{"compound": "amorphous InGaZnO4 (cooled at 270 K/ps)", "system": "In atom (bonded to 5 O; 2.53 Å from the defect) at interstitial H (charge +1; as a hydroxyl; nearest metals Zn at 2.3 Å, In at 2.5 Å, Zn at 2.8 Å, In at 2.9 Å and Zn at 3.1 Å)", "method": "HSE06 on r2SCAN geometries", "remark": "such values missed their lab check, which had only other elements; a learned potential made the glass", "¹¹⁵In quadrupolar coupling constant C_Q [MHz]": 167}